Computed values

| Formula | Space group | System | Method | Remark | Result |
|---|---|---|---|---|---|
| diamond cubic Si | Fd-3m | Nb on Si's site, charge -1, spin 1, about Td symmetry, nucleus: Si with 4 Si at 2.34 to 2.36 Å, 3.89 Å from the atom with the most spin, mean of 12 alike | DD-PBE0 on HSE06 geometries | - | net spin on the atom (in its Voronoi cell) 0.016 electrons |
| Ba-substituted Pbca ZrO2 (antipolar orthorhombic), Ba/(all cations) = 3.12%, compensating O vacancy site fraction = 1.56% | - | clamped to the polar phase's (111) plane at +2% biaxial strain, in its own lowest orientation, one quasi-random Zr31BaO63 cell | r2SCAN+rVV10 | not checked against measurements | energy relative to the polar Pca21 film -1.1 meV per formula unit |
| hydroxylated (-111) surface of monoclinic HfO2 with 2.3 terminal and 2.3 bridging OH groups per nm² | - | O atom (in C9H21O3Ti; bonded to C and Ti, and to Hf of the surface; one of 2 alike) of the adsorbed product of the step O-H* + Ti(OiPr)4 → O-Ti(OiPr)3* + iPrOH, coverage 0.76 per nm² | PBEsol ΔSCF on r2SCAN+rVV10 geometries | its lab check passed, but had no case like this; the product may have lower forms | core-level O 1s binding energy (from the vacuum level of the adsorbate-free surface, calibrated to one measured line) 536.53 eV; core-level O 1s binding-energy shift (relative to the substrate's own line) 1.18 eV |
| 2H-MoSe2 (P63/mmc) with a substitutional Ta_Mo density of 3.2×10²⁰ cm⁻³ (2% of the Mo sublattice) | - | bulk layered crystal, periodic array of neutral dopants, at the undoped r2SCAN+rVV10 lattice | r2SCAN on r2SCAN+rVV10 geometries | the same calculation in HSE06 missed its lab check | change from spin-orbit coupling in the optical effective mass (undoped host with as many holes in rigid bands) -1 % |
| amorphous Si3N4 with 4.3×10¹⁴ cm⁻² NH2 and 4.3×10¹⁴ cm⁻² NH | - | reaction [C2H3O2]* + Ru(tmm)(CO)3 → [C2H3O2]Ru(tmm)(CO)2* + CO (Ru(tmm)(CO)3 = tricarbonyl(trimethylenemethane)ruthenium) at a full inhibitor layer of acetic acid (bound by AcOH + NH2* → C2H3O2* + NH3; 4.3 per nm²), 1.16 nm² cell | optB88-vdW//r2SCAN+rVV10 | not checked against measurements; its edge-sharing tetrahedra may be unusually reactive; one patch of a glass that a learned potential made; the slab has a lower form | reaction energy (from the separated reactants to the adsorbed products) 0.60 eV; reaction energy (from the separated reactants to the separated products) 0.77 eV |
| Ni2Si | Pnma, no. 62 | random distribution of nickel vacancies, 6.2 per 100 lattice sites, or 9% of the Ni sites | r2SCAN on PBEsol geometries | - | density of states at the Fermi level 0.42 states/(eV atom) |
| clean W(110) single-crystal surface | - | ordered monolayer of the phosphonic acid C6H7O3P (R-PO(OH)2 → RPO3* + H2, R = phenyl), 4.04 molecules per nm², 2 per cell | rev-vdW-DF2 | - | mean number of bonds to the surface 3 per molecule; mean bond length from the molecule's O to the surface's W 2.06 Å |
| Sc-substituted Pbca Hf0.5Zr0.5O2 (antipolar orthorhombic), Sc/(all cations) = 6.25%, compensating O vacancy site fraction = 1.56% | - | clamped to the polar phase's (111) plane at -3% biaxial strain, in its own lowest orientation, one quasi-random Hf15Zr15Sc2O63 cell | r2SCAN | not checked against measurements | energy relative to the polar Pca21 film -16.5 meV per formula unit |
| the reaction SiH2Cl2* → SiHCl2* + H* on Mo(111) | - | - | rev-vdW-DF2 | not checked against measurements | reaction energy (each species adsorbed separately) -0.86 eV |
| gaseous SbO2(OH) | - | name: hydroxodioxoantimony | ωB97X-D3(BJ) | - | Hirshfeld charge on the Sb atom 0.90 e; Hirshfeld charge on each lone O on the central Sb -0.39 e; Hirshfeld charge on the hydroxo ligand -0.11 e |
| MoOCl4 adsorbed on a free monolayer of MoS2 | - | coverage 0.72 per nm², intact | r2SCAN+rVV10 | not checked against measurements; the gap nearly closes, so it's sensitive to the cell and method | adsorption energy (negative if bound) -0.54 eV |
| wurtzite AlN with Ca on 8.33% of the cation sites and Ge on 8.33% of the cation sites | - | stress-free, one quasi-random Al40Ca4Ge4N48 cell, uniform polarization reversal through the layered hexagonal structure | r2SCAN | not checked against measurements | switching barrier 263.3 meV per formula unit; energy of the reversed state relative to the start, with the dopants left in place 3.9 meV per formula unit; spontaneous polarization (half the charge switched along c) 131.4 μC/cm² |
| an isolated pair of neutral Na and Kr atoms | - | lowest electronic state found, relative to the separate atoms | scalar-relativistic CCSD(T) | not checked against measurements | interaction energy (0.5 Å apart) 832.2 eV; interaction energy (0.6 Å apart) 490.1 eV; interaction energy (0.7 Å apart) 289.1 eV; interaction energy (0.8 Å apart) 175.8 eV; interaction energy (0.9 Å apart) 112.7 eV; interaction energy (1 Å apart) 76.18 eV |
| Si-N bond-breaking reaction in wet etching of silicon nitride by aqueous F⁻ (cluster model Si(NHSiH3)(OH)2-NHSiH3) | - | 3 further explicit waters, etchant at 1 mol/L, associative path | ωB97M-V/SMD//B3LYP-D4 | this method missed its lab check; ωB97M-V's Si-N barriers are far below those from measured etch rates | Gibbs energy barrier at 25 °C (largest rise from the reactants or any minimum reached first) 64.8 kJ/mol; log10 of the Eyring rate per bond in s⁻¹ (25 °C, 1 mol/L of etchant) 1.4; log10 of the second-order Eyring rate constant per bond in L mol⁻¹ s⁻¹ (25 °C, dilute limit) 1.4 |
| Ta(NtBu)(NEt2)3 adsorbed on bare α-Al2O3(0001) | - | coverage 0.73 per nm², intact | r2SCAN+rVV10 | partly dissociated, with a bond stretched by over 18% | deformation energy of the surface 1.65 eV; deformation energy of the adsorbate 4.15 eV; interaction energy of the deformed adsorbate and surface -9.69 eV; nonlocal dispersion term of the adsorption energy -1.41 eV |
| non-crystalline InGaZnO4 | - | Zn atom (bonded to 4 O; 2.28 Å from the defect) at interstitial H (charge -1; as a hydroxyl; nearest metals Zn at 2.3 Å, Ga at 2.3 Å, In at 2.6 Å, Ga at 2.7 Å and Ga at 3.2 Å) | r2SCAN | not checked against measurements; a learned potential made the glass; it may ionize in a larger cell; metals trap two of the electrons, and in HSE06 such forms are almost never as stable as charge +1; includes a lasting rearrangement of the glass; without the cell's charged background, about 0.2 eV higher per unit of positive charge; with the core hole its sign may differ | initial-state Zn 1s binding-energy shift (relative to its element's mean in the defect-free film) 0.28 eV; initial-state Zn 1s binding-energy shift (relative to the same atom without the defect) 0.16 eV |